First-principles data

With PBEsol, we obtain for V4Rh (space group C2/m) a mean atomic volume of 13 Å3/atom. Calculations on ordered Sr₀.₅Ca₀.₅Sb₂ (space group P1̄) (+0.5% isotropic strain within the (001) plane) with r²SCAN yield a mean atomic volume of 31 Å3/atom. Calculations on Al₂WO₆ (space group P3̄1m) with LDA yield a mean atomic volume of 9 Å3/atom. With HSE12s, we obtain for CsNa₂Bi (space group Pmmn) (-1.5% uniaxial deformation along [010]) a mean atomic volume of 41 Å3/atom. With SCAN+rVV10, we obtain for GeF₃ (space group Fm3̄m) a mean atomic volume of 16 Å3/atom. Calculations on CaPt₂SiGe (space group I4mm) with optPBE-vdW yield a mean atomic volume of 19 Å3/atom. With r²SCAN, we obtain for Nb₅VIn₂ (space group I4/mmm) a mean atomic volume of 18 Å3/atom. With PBEsol, we obtain for KVCl6 (space group R-3) a mean atomic volume of 25 Å3/atom. Calculations on CdHgZn₂Se₄ (space group P3m1) (under 6 GPa pressure) with PET-OMat-S (machine-learned potential) yield a mean atomic volume of 24 Å3/atom. With Stillinger-Weber (force field), we obtain for ordered ZnS₀.₅Te₀.₅ (space group P3m1) (+2% uniaxial deformation along [112̄0]) a mean atomic volume of 24 Å3/atom. With TM, we obtain for PtNi₂Ga (space group P4/mmm) a mean atomic volume of 12 Å3/atom. Calculations on ZrIrSi (space group Pnma) with PET-OMAD-S (machine-learned potential) yield a mean atomic volume of 16 Å3/atom.